DFT results

DFT (PBEsol) predicts that a neutral missing barium atom in BaPt<sub>2</sub>Zn<sub>2</sub> [I4/mmm] (25-site supercell) has a density of states within about 0.4 eV of the Fermi level of 0.361 states/eV per atom.
WC predicts that Zr₄AuN₃ [P6₃/mmc, No. 194] has a density of states within about 0.4 eV of the Fermi level of 0.430 states/eV per atom.
HSE06 hybrid DFT gives a substitutional zirconium atom in gold (Au) [Im-3m] (on 1 of 32 sublattice sites) (remark: doubtful: it includes the strain energy of another functional's geometry) a substitution energy of -1.75 eV.
BEEF-vdW predicts that a neutral In vacancy in InBi3Te4 [I4/mmm] (40-atom cell, from the pure elements) (remark: doubtful: it includes the strain energy of another functional's geometry) has a defect formation energy of 0.09 eV.
r2SCAN meta-GGA gives a neutral missing gold atom in ScNi<sub>4</sub>Au [F-43m] (24-site supercell) a mean outward shift of the defect site's first shell of neighbours of -0.009 Å and a largest shift of a host atom of 0.095 Å.
Stillinger-Weber (force field) gives ordered Cd<sub>0.5</sub>Zn<sub>0.5</sub>Te [I-42d] a volume of 31.1 Å³/atom.
r2SCAN meta-GGA gives substitutional silicon on the aluminum site in NbPd<sub>2</sub>Al [P4/mmm] (on 1 of 8 sublattice sites) (remark: doubtful: the average over energy may be far from the value at the Fermi level itself, and can even change the other way) a density of states within about 0.4 eV of the Fermi level of 0.589 states/eV per atom.
HSE06 hybrid DFT gives substitutional arsenic on the oxygen site in double perovskite strontium aluminum tantalate (on 1 of 24 sublattice sites) a computed widest gap near the Fermi level of 2.361 eV, a computed gap between filled and empty levels of 0.741 eV, a net spin moment of the cell of 1 μB and a largest spin moment on one atom of 0.359 μB.